{"formula": "RbKAgCl3", "sg": "P21/m", "xc": "r2SCAN+rVV10 shifted to the HSE06 gap", "onset of direct absorption at 1 per μm [eV]": 4.15, "calculated onset above band gap [eV]": 0.04, "onset of direct absorption at 10 per μm [eV]": 6.43, "direct absorption at 589 nm [per μm]": 0.00, "efficiency of an ideal solar cell 0.5 μm thick by direct absorption [%]": 0.0}
{"formula": "Cs3Na2CuF9", "sg": "P-3m1", "xc": "DFT (r2SCAN)", "states at the Fermi level per eV per atom of its element (Cu 3d)": 1.79, "states at the Fermi level per eV per atom of its element (F 2p)": 0.88}
{"formula": "KTbMgBr6", "sg": "P-31c", "xc": "hybrid DFT (HSE06)", "remark": "4f levels left out", "calculated band gap [eV]": 5.53}
{"formula": "TiTaMoO6", "sg": "P-31c", "xc": "r2SCAN+U", "hole mass (in the ab plane) [m_e]": 18, "hole mass (along c) [m_e]": 15}
{"formula": "Hf4NiZn3", "sg": "P4/mmm", "xc": "DFT (r2SCAN)", "states at the Fermi level [per eV per atom]": 0.50}
{"formula": "Sr2MgCu3Ge4", "sg": "P-4m2", "xc": "DFT (r2SCAN)", "elastic constant (C11) [GPa]": 115, "elastic constant (C12) [GPa]": 37.2, "elastic constant (C13) [GPa]": 54.3, "elastic constant (C33) [GPa]": 115, "elastic constant (C44) [GPa]": 45.9, "elastic constant (C66) [GPa]": 38.4}
{"formula": "La3Sn7", "sg": "Cmmm", "xc": "DFT (r2SCAN)", "states at Fermi level with spin-orbit coupling [per eV per atom]": 0.45}
{"formula": "MnCu6Ge2", "sg": "C2/m", "xc": "DFT (r2SCAN)", "nearest neighbours (Cu–Cu) [Å]": 2.46, "nearest neighbours (Cu–Ge) [Å]": 2.53, "nearest neighbours (Mn–Cu) [Å]": 2.57}
{"formula": "KNa2P3O6N3H3·2H2O", "sg": "P-1", "xc": "DFT (r2SCAN)", "gap slope with pressure [meV/GPa]": 135, "calculated gap slope with log volume [eV]": -4.29, "calculated least direct gap slope with log volume [eV]": -4.33, "hydrostatic bulk modulus [GPa]": 31.8}
{"formula": "LaCuSnSe2S", "sg": "Cmcm", "xc": "r2SCAN shifted to the HSE06 gap", "refractive index at 589 nm (along a)": 3.92, "refractive index at 589 nm (along b)": 3.67, "refractive index at 589 nm (along c)": 3.53}
{"formula": "Na2UO3(IO3)4", "sg": "C2", "xc": "DFT (r2SCAN)", "formation energy [eV per atom]": -1.01}
{"formula": "HgSn2Br6", "sg": "C2/m", "xc": "r2SCAN+rVV10 shifted to the HSE06 gap", "refractive index at long wavelengths": 2.32, "electronic permittivity": 5.37, "refractive index at 589 nm": 2.46, "birefringence at long wavelengths": 0.081, "birefringence at 589 nm": 0.095, "Abbe number": 11}